Computed values

formula; method; remark; shortest interfacial Ir–Al bond, adsorbate Ir to surface Al [Å]; minimum Ir(ads)-Ir(surf) bond distance [Å]; shortest interfacial C–Ir bond, adsorbate C to surface Ir [Å]; largest Ir-C bond length inside the adsorbate [Å]; largest C-O bond length inside the adsorbate [Å]
Ir(CH3)(CO)3/IrAl(110) with mixed Al/Ir termination; rev-vdW-DF2; some starts fell apart, so it may be short-lived; 2.43; 2.83; 1.90; 2.35; 1.18